Simulation summary

[rVV10] tetradymite (Bi2Te2S) (R-3m): theoretical HOMO-LUMO gap = 0.154 eV
[HSE06] UV₂O₆ (#12) (remark: doubtful): theoretical bandgap = 0.0 eV
[r2SCAN] Pd₃PtP₂Te₆ (#164): theoretical bandgap = 0.0 eV
[DD-RSH-CAM] brownmillerite Ca₂Al₂O₅: theoretical widest band gap in the vicinity of the Fermi level = 7.230 eV, theoretical HOMO-LUMO gap = 7.230 eV
[HISS] ZnGa2SnN4 (Pmm2), neutral N interstitial, 32-atom cell (remark: doubtful): theoretical widest band gap in the vicinity of the Fermi level = 1.118 eV
[r2SCAN] YSc₃Cu₄ (#123): length of lattice vector a = 4.655 Å, unit cell dimension c = 6.603 Å
[HSE06] MgZr, slab cut parallel to the (001) plane, about 10 Å thick ({100} on the underlying cubic axes): DOS near E_F (about ±0.2 eV) = 0.973 states/eV per atom
[LDA] FeAl₂ (#70), Rh incorporated on the Fe sublattice (RhFe), 1 in 16 (remark: doubtful): total spin magnetic moment of the cell = 0.017 μ_B, largest local magnetic moment (spin contribution) = 0.005 μ_B
[PBEsol] Ni₃C(112̄0) surface (#182), 4.5 Å film: theoretical bandgap = 0.0 eV
[PBEsol] Ga₅Al₃Sb₈ (#6), Zn incorporated on the Al sublattice (ZnAl) (site 2 of 2), 1 in 6: theoretical HOMO-LUMO gap = 0.000 eV
[r2SCAN+SOC] AgTlI₂(100) surface (#140), 12.3 Å film (remark: doubtful: it includes the strain energy of another functional's geometry): surface energy γ = 0.1 J/m^2
[r2SCAN] InGaS₂ (#140), neutral S-site vacancy (VS), 32-atom cell: DOS near E_F (about ±0.4 eV) = 0.088 states/eV per atom
[PBEsol] Ni₅Si(001) surface (#59), 9.8 Å film: vacuum work function = 4.7 eV
[r2SCAN+rVV10] RbLiCrO₄ (#173), N incorporated on the O sublattice (NO) (5-fold site), 1 in 24: total spin magnetic moment of the cell = 1 μ_B, largest local magnetic moment (spin contribution) = 0.589 μ_B
[optPBE-vdW] TlI₃(001) surface (#62), 14.4 Å film: electron affinity (EA) = 4.5 eV
[PBEsol] MnFePtNi3 (P4mm), (110) surface, 5.6 Å film: net spin moment = 1.5 Bohr magnetons per atom
[TM] Ta₅B₂P (#69): DOS near E_F (about ±0.4 eV) = 0.214 states/eV per atom
[LDA] RhZnSn (F-43m): DOS near E_F (about ±0.2 eV) = 0.508 states/eV per atom, mean Fermi speed = 8.249 10⁵ m/s
[HSE06] CaIrSn3 (I4mm), (100) surface, 7.1 Å film (remark: doubtful: the cells may differ in a second way, such as a distortion that only some of them made, so their differences needn't come from the stated change): vacuum work function = 4.1 eV
[PBEsol+SOC] Zr₂O, slab cut parallel to the (010) plane, about 8 Å thick: vacuum work function = 3.8 eV
[HISS+SOC] TaNb₂(001) surface (#139), 4.9 Å film: theoretical bandgap = 0.0 eV
[PBEsol] CrIr7 (Fm-3m), Pd substituting for Ir (next to 12 Ir), 1 in 28 (remark: doubtful): total spin magnetic moment of the cell = 5.357 μ_B
[HSE06] Y2GeCl2, Br substituting for Cl in a sheet, 1 in 14: theoretical widest band gap in the vicinity of the Fermi level = 0.605 eV, theoretical HOMO-LUMO gap = 0.605 eV
[LDA] HfNb2C2 (C2/m): DOS near E_F (about ±0.4 eV) = 0.341 states/eV per atom